| compound | case | method | remark | zero-point correction to the forward barrier (with hydrogen) [eV] | zero-point correction to the forward barrier (with deuterium) [eV] | zero-point correction to the reverse barrier (with hydrogen) [eV] | zero-point correction to the reverse barrier (with deuterium) [eV] | zero-point correction to the reaction energy (with hydrogen) [eV] | zero-point correction to the reaction energy (with deuterium) [eV] |
|---|---|---|---|---|---|---|---|---|---|
| N dangling bond (backed by two Ga and one Al) near the interface of Si3N4 on the polar faces of Al0.25Ga0.75N | 1.0 Å into the Al0.25Ga0.75N from interface 2, the N face, (000-1), of Al0.25Ga0.75N against Si3N4, total charge 0, reaction: N-H → bare N + H on a nearby anion | DFT (r2SCAN) | one path at one site in one model; the bonds that change differ from those named; only H's modes are counted; not checked against measurements | -0.136 | -0.096 | -0.152 | -0.107 | 0.016 | 0.011 |